MACE-MPA-0 (machine-learned potential) gives tetragonal SrBe2P2 in I4/mmm a volume of 17.0 Å³ per atom.